Computed values

crystal & space group & case & theory & remark & result \\
\hline
Ag1 F6 Ge1 Tl1 & No. 216 & - & PBEsol & doubtful & harmonic mean of the directional hole effective masses 2.539 m0 \\
Au8SiGe3S12 & P1 & - & r2SCAN & - & mass density 6.363 g cm⁻³; average nearest-neighbor distance ⟨dNN⟩ 2.256 angstrom; lattice constant a 6.171 angstrom; b lattice parameter 8.005 angstrom; c-axis lattice parameter 11.66 angstrom; average distance from the Au site to the atoms in its nearest-neighbour shell 2.677 angstrom \\
Nb2 Re1 Se8 Sn1 & No. 8 & +2.25% [010] uniaxial strain, lateral dimensions fixed & LDA & - & electronic DOS in a window of about ±0.4 eV centered on the Fermi energy 0.431 states/eV per atom \\
Si4 Ta1 Ti2 W4 Zr1 & No. 38 & - & PET-MAD-S 1.6 (machine-learned potential) & - & lowest zone-center optical phonon frequency (negative if imaginary) 77.99 cm^-1 \\
Cu2 Se3 Si1 & No. 8 & - & r2SCAN & - & R(589 nm) 29.10 %; n at 589 nm 3.269; optical extinction coefficient at a wavelength of 589 nm 0.466; n at 193 nm 2.403; optical extinction coefficient at a wavelength of 193 nm 1.611 \\
In2 S1 Sn1 & No. 31 & - & PBEsol & - & cell volume per atom 30.3 Å^3/atom \\
Nb4ZnC2As & P-6m2 & -0.75% biaxial strain in the (0001) plane & r2SCAN & - & ε⊥ (normal to the (0001) plane) 0.711 % \\
C14H24Si2 & No. 12 & 1.5 GPa & r²SCAN+D3(BJ) & doubtful & CBM effective mass 1.89 m0 \\
As2 Ba1 Ca1 Sn1 & No. 36 & - & HSE06 & - & calculated band gap 1.00 eV \\
CS2 & Pbcn & at 2 GPa & DD-PBE0 & - & calculated band gap 4.18 eV \\
V5Ni & P63/mmc & - & PBEsol & - & R(589 nm) 62.58 %; n at 589 nm 3.698; optical extinction coefficient at a wavelength of 589 nm 4.178; n at 193 nm 0.978; optical extinction coefficient at a wavelength of 193 nm 2.483 \\
Rh2 Sc1 Te2 Yb1 & No. 115 & - & r2SCAN & - & E_f -1.15 eV/atom \\